Computed values

Calculations on Sn(NMe2)4 adsorbed on TiN(111), with a full layer of NH in the places of the next N (coverage 1.08 per nm², intact) with r2SCAN+rVV10 (remark: an idealized termination) yield a net charge of the adsorbed species by Bader partitioning of 0.01 e and a change in surface work function due to the adsorbate of -0.19 eV.
With one-shot HSE06 on r2SCAN+rVV10 orbitals and geometries, we obtain for a freestanding HfO₂ membrane with (001) faces and 6 cation layers, derived from the polar oIII polymorph (Pca2_1) (polar axis c, with 2 NH3 taken up on each face per 26 Å² cell, faces named by its polarization as cut) (remark: not checked against measurements; the film left that phase as it relaxed, and what it became depends on the search; sensitive to the arrangement of H; the k-mesh can miss a band edge) an ionization potential (IP) on the positive-polarization side of 5.08 eV and an ionization energy of the negative polar surface of 5.07 eV.
With HSE06 on r2SCAN+rVV10 geometries, we obtain for a 180° ferroelectric domain wall lying in the (101̄0) plane of wurtzite Al₀.₅₀₀Mg₀.₂₅₀Hf₀.₂₅₀N (the zigzag inversion boundary IDB*, one random arrangement of 216 sites) (remark: not checked against measurements) a γ_DW of 153 mJ/m² and a mean DW migration barrier, planar wall, per step of 220 mJ/m².
Calculations on Ta_Cu at the 60° 1/2⟨110⟩ dislocation in copper (Fm3̄m) (Burgers vector 1/2⟨110⟩, line along ⟨110⟩, glide plane (111), one defect per 7.6 Å of line) with PBEsol yield a distance between Ta and its closest neighboring atom at the core of 2.53 Å, a Löwdin charge on Ta at the dislocation core of -0.56 e, a distance from the dislocation core center to the most stable site of 3.5 Å and an excess Voronoi volume of its most stable site in the clean dislocation core of 5.9 %.
Calculations on the etch step (*C)SiH3 + H(g) → *C• + SiH4(g) (H• breaking the last Si-C back bond, from the Si side; once the site has reacted with 2 H2) on 4H-SiC(0001) slab whose top-layer Si atoms are each capped with a single H (0.98 nm² cell) with RPBE//r2SCAN+rVV10 (remark: r2SCAN+rVV10 missed its lab check on barriers; a lower path may exist; may include the relief of strain in an etched pit; on the hexagonally stacked one of this polytype's two terraces; other bonds change too; semilocal DFT tends to lower or remove radicals' barriers) yield an E_a,rev (from an intermediate) of 2.76 eV.
Calculations on a Zn atom (bonded to 5 O; to 4 O without the defect; 2.87 Å from the defect) at interstitial H (charge +1; as a hydroxyl; nearest metals Zn at 2.4 Å, In at 2.5 Å, Zn at 2.6 Å, In at 2.7 Å and Zn at 2.7 Å) in a-InZnO (In:Zn = 1:1) with r²SCAN (remark: not checked against measurements; a learned potential made the glass; includes a lasting rearrangement of the glass; without the cell's charged background, about 0.2 eV higher per unit of positive charge; with the core hole its sign may differ) yield a Zn 1s XPS binding energy shift (initial-state approximation) referenced to the mean of all Zn sites in the defect-free film of -0.14 eV and an initial-state Zn 1s core-level shift (CLS) from the same atom's binding energy in the pristine structure of 0.07 eV.
Calculations on gaseous SiH3(CF3) (name: (trifluoromethyl)silane) with PBE0-D3(BJ)//ωB97X-D3(BJ) (remark: not checked against measurements; the ion is at best metastable) yield an adiabatic ionization energy of 10.64 eV and a vertical detachment energy of the anion of 1.41 eV.
Calculations on the gas-phase dissociative electron attachment e⁻ + TaO(OH)2 → Ta(OH)2 + O⁻ with CCSD(T)//ωB97X-D3(BJ) (remark: not checked against measurements; a ground state's spin is unsure) yield a thermochemical threshold E_th(0 K) of 6.43 eV.
Calculations on β-calcium digermanide (r2SCAN structure) with LAK yield a ρλ along the a axis at constant λ of 121 ×10⁻¹⁶ Ω m², a product of bulk resistivity and electron mean free path for current along c, with constant mean free path of 197 ×10⁻¹⁶ Ω m² and a resistivity times electron mean free path (same λ for all states, from the directional mean of the conductivity) of 139 ×10⁻¹⁶ Ω m².
With LAK on r2SCAN geometries, we obtain for an In atom (bonded to 6 O and 1 H; to 6 O without the defect; 2.35 Å from the defect) at an O vacancy holding two H (charge 0; as two H on metals; the missing O was bonded to 3 In; nearest metals In at 2.0 Å, In at 2.2 Å, In at 2.3 Å, Ga at 3.0 Å and Zn at 3.1 Å) in amorphous oxide with a metal composition of In:Ga:Zn = 4:2:3 (remark: such values missed their lab check, which had only other elements; a learned potential made the glass) a ¹¹⁵In quadrupolar coupling constant C_Q of -252 MHz.
Calculations on the reaction Si2H6* + Br* → SiH3SiH2* + HBr* on Si-terminated Mo3Si(110) with r2SCAN+rVV10//rev-vdW-DF2 (remark: the same calculation in rev-vdW-DF2 missed its lab check; an adsorbate has partly split) yield an activation energy relative to the separately adsorbed reactants of 1.00 eV.
With r²SCAN, we obtain for a Zn atom (with a share of the trapped electrons; neighbours O at 1.97, 2.04 and 2.12 Å; nearest metal Ga at 2.55 Å; 1.8 Å from the defect) at an O vacancy (charge 0; the missing O was bonded to 2 Ga and 2 Zn; nearest metals Ga at 1.5 Å, Zn at 1.8 Å, Zn at 1.9 Å, Ga at 2.4 Å and Zn at 3.5 Å) in a-InGaZnO₄ model prepared by cooling at 3 K/ps (remark: not checked against measurements; a learned potential made the glass; with the core hole its sign may differ) a Zn 1s XPS binding energy shift (initial-state approximation) referenced to the mean of all Zn sites in the defect-free film of 0.80 eV and an initial-state Zn 1s core-level shift (CLS) from the same atom's binding energy in the pristine structure of 0.53 eV.
Calculations on the reaction Al* + 3 Hacnac(g) → Al vacancy holding 3 H + Al(acnac)3(g) (acnac = 4-iminopent-2-en-2-olate) at a top Al atom (originally bonded to 3 O) on clean (0001) facet of α-Al₂O₃ (1.37 nm² cell) with HSE06-D3(BJ)//r2SCAN+rVV10 (remark: r2SCAN+rVV10 missed its lab check on which materials etch) yield a total reaction energy per atom removed of -2.10 eV.
Calculations on the gas-phase dissociative electron attachment e⁻ + SiH3(nPr) → SiH2(nPr)⁻ + H with PBE0-D3(BJ)//ωB97X-D3(BJ) (remark: not checked against measurements) yield a thermochemical threshold E_th(0 K) of 2.60 eV.
With r²SCAN, we obtain for a Ga atom (bonded to 4 O; to 5 O without the defect; 3.95 Å from the defect) at an O vacancy (charge +2; the missing O was bonded to 4 In; nearest metals In at 2.1 Å, In at 2.5 Å, In at 2.6 Å, In at 2.7 Å and Zn at 3.6 Å) in amorphous In-Ga-Zn oxide (In:Ga:Zn = 2:1:1) (remark: not checked against measurements; a learned potential made the glass; without the cell's charged background, about 0.2 eV higher per unit of positive charge; with the core hole its sign may differ) a Ga 1s XPS binding energy shift (initial-state approximation) referenced to the mean of all Ga sites in the defect-free film of 0.19 eV and an initial-state Ga 1s core-level shift (CLS) from the same atom's binding energy in the pristine structure of 0.25 eV.
With r2SCAN+rVV10, we obtain for a gain peak (mostly the scissor of NH2 bonded to two Si) in the infrared difference spectrum (after less before, reacting groups only, field normal to the surface, 20 cm-1 line width) of the step N-H* + MoCl5 → N-MoCl4* + HCl on (0001) surface of β-Si₃N₄ bearing 6.0 NH₂ and 6.0 NH per square nanometer (1.5 nm² cell) (remark: such values missed their lab check in r2SCAN+rVV10; the product may have lower forms) a harmonic normal-mode frequency of 1587 cm⁻¹.
With r²SCAN, we obtain for tungsten silicide (I4/mmm) (C11b structure, in shear on (013) along [100], other stresses relaxed) a strain along the plane normal under 1.4% shear of 0.0 %, a strain along the plane normal under 3.5% shear of 0.1 %, a strain along the plane normal under 7% shear of 0.4 %, a strain along the plane normal under 10.5% shear of 1.0 %, a strain along the plane normal under 14% shear of 1.8 % and a strain along the plane normal under 17.5% shear of 2.9 %.
With transition-state theory on rev-vdW-DF2//r2SCAN+rVV10, we obtain for the reaction Si3H8(g) → SiH(SiH3)2* + H* (dissociative adsorption) at the two atoms of one dimer (bare Si and bare Si) on H-terminated Si(001)-(2×1) except at the reaction site (2.36 nm² cell) (remark: r2SCAN+rVV10 missed its lab check on barriers) a lg(r/s⁻¹) per free surface site, gas → TS, 1 Torr, 400 °C of 2.6, a lg(r/s⁻¹) per free surface site, gas → TS, 1 Torr, 600 °C of 2.2, a lg(r/s⁻¹) per free surface site, gas → TS, 1 Torr, 800 °C of 2.0, a lg(r/s⁻¹) per free surface site, gas → TS, 1 Torr, 1000 °C of 1.9, a log10 of the surface reaction rate constant in s⁻¹, starting from the adsorbed state, at 400 °C of 11.2 and a log10 of the surface reaction rate constant in s⁻¹, starting from the adsorbed state, at 600 °C of 11.7.
With CCSD(T)//ωB97X-D3(BJ), we obtain for the gas-phase dissociative electron attachment e⁻ + SnH2(PMe3) → SnH2⁻ + PMe3 (remark: not checked against measurements) a thermochemical threshold E_th(0 K) of -0.02 eV.
Calculations on a Zn atom (bonded to 4 O; to 5 O without the defect; 3.90 Å from the defect) at an O vacancy holding two H (charge +2; as one H on metal and a hydroxyl; the missing O was bonded to 2 Ga and 1 Zn; nearest metals Ga at 1.4 Å, Zn at 1.9 Å, Ga at 2.3 Å, Zn at 3.6 Å and Zn at 3.6 Å) in a-GaZnO (Ga:Zn = 1:5) with r²SCAN (remark: not checked against measurements; a learned potential made the glass; includes a lasting rearrangement of the glass; without the cell's charged background, about 0.2 eV higher per unit of positive charge; with the core hole its sign may differ) yield a Zn 1s XPS binding energy shift (initial-state approximation) referenced to the mean of all Zn sites in the defect-free film of 0.04 eV and an initial-state Zn 1s core-level shift (CLS) from the same atom's binding energy in the pristine structure of 0.16 eV.
With HSE06 + transition-state theory with a kT/h prefactor, we obtain for a Si dangling bond (three O back bonds) near the interface of SiO₂ with the polar faces of 4H-SiC (4.6 Å into the amorphous SiO2 from interface 1, the Si face, (0001), of 4H-SiC against SiO2, total charge 0, reaction: Si-Cl + H2O → Si-OH + HCl) (remark: one path at one site in one model; the bonds that change differ from those named; an end point may not be fully relaxed; the path dips below its end; the products have a lower arrangement; not checked against measurements) a log10(k_reverse [s⁻¹]) at 125 °C, incl. ZPE of -4.2 and a log10(k_reverse [s⁻¹]) at 400 °C, incl. ZPE of 3.0.
Calculations on the Σ81 (778)[1-10] symmetric tilt grain boundary in bcc Mo with RPBE (remark: the same calculation in r2SCAN missed its lab check) yield an interfacial energy of the grain boundary of 1.877 J/m^2.
Calculations on a freestanding ZrO₂ membrane with (011) faces and 8 cation layers, derived from the polar oIII polymorph (Pca2_1) (polar axis c, with 3 × (O replaced by 2 F) on each face per 38 Å² cell) with r2SCAN on r2SCAN+rVV10 geometries (remark: not checked against measurements; includes the effect of the field from its faces' net charge; rough, as the bare film leaves this phase) yield a ΔE_rxn per O exchanged for 2 F (clean-slab reference, HF consumed, H₂O formed, negative if favored) of -1.669 eV.
Calculations on amorphous WC (melt-quenched) with LDA on PBEsol geometries (remark: some light atoms bonded to each other; a learned potential made the glass) yield a N(E_F) of 0.38 states/(eV atom) and an energy above the P-6m2 crystal of 0.656 eV/atom.
With PBEsol ΔSCF on r2SCAN+rVV10 geometries, we obtain for an F atom (bonded to C, and to Ru of the surface) of intact adsorbed CF3 on bare RuAl(110) (coverage 1.00 per nm²) (remark: not checked against measurements; at best metastable, as a reacted form is lower) a F 1s core-electron binding energy shift (ΔCEBE) relative to F bound to H in an isolated HF molecule once the adsorbate-free substrate's work function is added of -3.99 eV.
With TASK on r2SCAN geometries, we obtain for Ge (Fd-3m) with B on 3.12% of the Ge sites (1.4×10²¹ cm⁻³) (periodic array of neutral dopants, at the undoped r2SCAN lattice, no spin-orbit coupling, conduction band edge taken at L) (remark: not checked against measurements) an ε_v − ε_F for the undoped host with a jellium background at matched hole concentration of 0.540 eV.
Calculations on the reaction O-H* + Ru(tmm)(CO)3 → O-Ru(CO)3(tmm·H)* (Ru(tmm)(CO)3 = tricarbonyl(trimethylenemethane)ruthenium) at a full inhibitor layer of 1,3-dimethylimidazol-2-ylidene (bound by IMe + H* → C5H9N2*; 0.7 per nm²) on methylated amorphous SiO2 (a model of SiOCH), with 2.8 Si-CH3 and 1.4 OH per nm² (1.45 nm² cell) with r2SCAN+rVV10 (remark: not checked against measurements; one patch of a glass that a learned potential made; the slab may have a lower form) yield a ΔE_rxn (separated reactants → adsorbed products) of -0.51 eV.
Calculations on gaseous SiH2(dmp) (name: (3-dimethylaminopropyl)dihydridosilicon) with ωB97M-V//ωB97X-D3(BJ) (remark: not checked against measurements) yield an adiabatic EA of 1.22 eV.
Calculations on a vacancy of O next to a vacancy of O in HfSiO4 (I41/amd) (in its lowest form at each charge) with r²SCAN (remark: the supercell may bias an open shell's anisotropy; not checked against measurements) yield a lowest principal value of the elastic dipole tensor for q = +1, E_F = E_VBM (positive = expansive) of -10.4 eV, an intermediate principal component of the defect elastic dipole in charge state +1, Fermi energy at the valence-band maximum, positive for a defect that expands the host of -5.4 eV and a most positive principal value of the elastic dipole tensor for charge state +1, Fermi level pinned at the VBM (positive for an expansive defect) of -0.1 eV.
Calculations on an O atom (bonded to 3 In; to 4 In without the defect; 2.81 Å from the defect) at an O vacancy (charge +2; the missing O was bonded to 3 In; nearest metals In at 2.2 Å, In at 2.3 Å, In at 2.3 Å, In at 3.6 Å and In at 3.6 Å) in amorphous In-Ga oxide (In:Ga = 3:1) with r²SCAN (remark: such values missed their lab check; a learned potential made the glass; the sign means little, as η is near 1) yield a ¹⁷O quadrupole coupling constant (C_Q) of 3.86 MHz and an asymmetry parameter η of the electric field gradient tensor of 0.90.
Calculations on electron-impact cracking of Nb(SiH₃)F₄ gas to Nb(SiH₃)F₃⁺ + F + 2e⁻ with B2GP-PLYP-D3(BJ)//ωB97X-D3(BJ) (remark: not checked against measurements; a ground state's spin is unsure) yield a thermochemical threshold E_th(0 K) of 13.06 eV.
Calculations on an unsupported 3.07-nm-thick nanosheet with (111) faces, made of cobalt disilicide (Fm3̄m) (30 atomic layers, both faces Si-terminated and cut 0.77 Å above the next Co layer) with PBEsol on rescaled r2SCAN geometries (remark: this method missed its lab check on elements' work functions) yield a work function of 5.13 eV.